DFT results

Crystal  Symmetry  System  Method  Theoretical band gap Eg [eV]  observed
baddeleyite-type ScOF  -  -  GLLB-SC  7.72  -
NaAgBaFeV2O8  P3m1  -  DFT-PBEsol  0.77  -
trigonal Mg6Rh2Pt  P-3m1, no. 164  (0001) plane strained biaxially by -2%  PBEsol+DMFT  0.00  -
monoclinic Cd2HgS2Te  Cm, no. 8  at 3 GPa  B3LYP  1.28  -
orthorhombic NiCuIr  Imma, no. 74  at 4.5 GPa  DFT-HSE06  0.00  -
monoclinic C10H4Cl2N4S4  P21/c, no. 14  -  B3PW91  2.64  -
hexagonal U2Co3Si  P63/mmc, no. 194  -  DFT-HSE06  0.00  -
Li2NiBr5  Cm  -1.6% biaxial strain in the (010) plane  HSE12  1.10  -
tetragonal Ca7Bi3O2  I4/mmm, no. 139  +2.4% (001) biaxial strain, out-of-plane dimension fixed  HSEsol  0.00  -
hexagonal AlB2  P6/mmm, no. 191  uniaxial [11-20] strain of +1%  DFT-PBEsol  0.00  -
rhombohedral CdSnSe  R3m, no. 160  -  MVS  0.00  -
NbTe4  P4/mcc  -  rVV10  0.00  band gap = 0 eV (metallic, no gap)
TiReSe4  P2/m  on the lattice of TiMnSe4  r2SCAN+rVV10  0.00  -
ScAuLiAl  F-43m  -  DFT-HSE06  0.63  -
orthorhombic In3AlSbP2As  Ima2, no. 46  -  DFT (LDA)  0.00  -
rhombohedral CsInI3  R-3, no. 148  (0001) plane strained biaxially by +0.75%  DFT-HSE06  0.00  -
kesterite Cu2ZnSnSe4  -  +2.25% (110) biaxial strain, out-of-plane dimension fixed  DFT-r2SCAN  0.00  unstrained Cu2ZnSnSe4 (kesterite, I-4): band gap = 1.05 eV (300 K, direct)
orthorhombic Zr2BAs  Cmcm, no. 63  -  DFT-r2SCAN  0.00  -
monoclinic C4S6  P21/c, no. 14  (010) plane strained biaxially by -3%  mTASK  2.53  -
monoclinic Bi2Se5  C2/m, no. 12  -  HSE06+D3(BJ)  0.98  -
cubic MoRu  Pm-3m, no. 221  -  DFT-HSE06  0.00  Mo0.5Ru0.5 (alloy): band gap = 0 eV (a metal, no gap)
Na2FeO4  Cmcm  -  DFT-PBEsol  0.48  -
monoclinic FeMoSe4  P2/c, no. 13  -  PBEsol+DMFT  0.00  -
β-NiZn  Pm-3m  -  DFT-HSE06  0.00  -
GaSBr  Amm2  -  HSE06+D3  3.45  -
YNbSe4  C2/c  +0.75% biaxial strain in the (100) plane  DFT-HSE06  0.45  -
triclinic Na4In4As3P  P1, no. 1  -  DFT-HSE06  0.77  -
trigonal TeP2O6F2  P-3, no. 147  (0001) plane strained biaxially by +1%  optPBE-vdW  3.66  -
tetragonal RuAl5  P4/mmm, no. 123  -  DFT-r2SCAN  0.00  -
trigonal AlGaN2  P3m1, no. 156  -  vdW-DF  2.78  -
orthorhombic TaNi  Pmma, no. 51  -  DFT-HSE06  0.00  -
rhombohedral MgCdSeTe  R3m, no. 160  -  HLE17  1.83  -